DFT results

ordered WSe0.5S1.5 in P63/mmc by r²SCAN → bulk modulus B 41 GPa
Hf2Ta2C3 in C2/m by PBEsol → bulk modulus B 233 GPa
Ru2HfGa in Fm-3m by r²SCAN → bulk modulus B 214 GPa
double perovskite La2MgTiO6 by PBEsol → bulk modulus B 155 GPa
MgTeO3 in P6322 by r²SCAN+rVV10 → bulk modulus B 39 GPa
Nb5V7O30 in P2 by r²SCAN+rVV10 → bulk modulus B 48 GPa
In4Ga4(TeO6)3(AsO4)2 in R-3 by r²SCAN+rVV10 → bulk modulus B 126 GPa
BaMgF4 in Cmc21 by r²SCAN+rVV10 → bulk modulus B 61 GPa; vs lab value: bulk modulus = 60.65 GPa (orthorhombic, 293 K, adiabatic, Hill average of measured single-crystal constants, ultrasonic pulse)
Ta2CS in P-3m1 by r²SCAN → bulk modulus B 74 GPa
GaClF2 in C2/m by r²SCAN+rVV10 → bulk modulus B 39 GPa
BaAuSb in P63/mmc by r²SCAN → bulk modulus B 50 GPa
SnNb2O7 in C2/c by r²SCAN → bulk modulus B 136 GPa
Re3InAs5Te in Fmm2 by r²SCAN+rVV10 → bulk modulus B 162 GPa
K5BaPd9Se12 in Fmm2 by r²SCAN → bulk modulus B 26 GPa
Na2MoO4 in Fd-3m by r²SCAN → bulk modulus B 60 GPa
Ir6BeZnGa4 in P4mm by PBEsol → bulk modulus B 251 GPa